Sc5Si3 deposited on Ge (001) / r2SCAN with HSE06 band edges / n-type barrier height: 0.377 eV / p-type barrier height: 0.275 eV
CaCO3 (10-14) [R-3c]/KNdS2 (10-11) [R-3m] junction / r2SCAN+rVV10 with HSE06 band edges (remark: 4f levels left out) / ΔEv (film relative to the substrate): -2.35 eV / ΔEc (film relative to the substrate): 1.71 eV
SrHCl (101) [P4/nmm]/Ge (100) [Fd-3m] junction, coincidence cell 2 / r2SCAN+rVV10 with HSE06 band edges / ΔEv (film relative to the substrate): -3.63 eV / ΔEc (film relative to the substrate): 0.736 eV
BP (110) [F-43m]/RuSi (100) [P213] junction, coincidence cell 2 / r2SCAN+rVV10 with HSE06 band edges / ΔEv (film relative to the substrate): -0.386 eV / ΔEc (film relative to the substrate): 0.868 eV